| Crystal | Symmetry | Case | Functional | Remark | Solute-vacancy binding energy (positive if they attract) [eV] |
|---|---|---|---|---|---|
| hexagonal TaN | P-62m | La diffusion by exchange with a vacancy, occupying the Ta lattice site, associated with a missing Ta atom | PBEsol on r2SCAN geometries | not checked against measurements; may not be converged with the cell's size; a structure wasn't relaxed in its final electronic state | 0.62 |
| cubic AlSc | Pm-3m | Zr diffusion by exchange with a vacancy, occupying the Sc lattice site, associated with a missing Sc atom | optB86b-vdW on r2SCAN geometries | not checked against measurements | 0.08 |
| orthorhombic TiSi | Pnma | Cu diffusion by exchange with a vacancy, Si-site substitution plus Si vacancy, b < c < a cell convention | PBEsol on r2SCAN geometries | not checked against measurements | -0.04 |